First-principles data

r²SCAN gives ErCoC2 in Amm2 a shear modulus of elasticity of 107 GPa and an E of 270 GPa.
r²SCAN+rVV10 predicts that NaPH2 (sodium dihydrogen phosphide) in C2/c has a shear modulus of elasticity of 8 GPa and an E of 22 GPa.
r²SCAN gives Na3AlP2 in Ibam a shear modulus of elasticity of 18 GPa and an E of 45 GPa.
r²SCAN+rVV10 predicts that SbAsSe3 in P21/c has a shear modulus of elasticity of 14 GPa and an E of 34 GPa.
r²SCAN predicts that Mn5Co2 in R-3m has a shear modulus of elasticity of 50 GPa and an E of 130 GPa.
r²SCAN+U predicts that ErV3O9 in C2/c has a shear modulus of elasticity of 18 GPa and an E of 46 GPa.
r²SCAN predicts that hexagonal Pd2Ge has a shear modulus of elasticity of 44 GPa and an E of 121 GPa.
r²SCAN predicts that La2InSi2 in Pbam has a shear modulus of elasticity of 39 GPa and an E of 98 GPa.
r²SCAN+rVV10 predicts that MgAuIn in F-43m has a shear modulus of elasticity of 24 GPa and an E of 65 GPa.
r²SCAN gives PuNiIn5 in P4/mmm a shear modulus of elasticity of 40 GPa and an E of 101 GPa.
r²SCAN gives Ca3Cu4Sn4 in Immm a shear modulus of elasticity of 35 GPa and an E of 89 GPa.
r²SCAN predicts that La3ScAl8 in R3m has a shear modulus of elasticity of 47 GPa and an E of 117 GPa.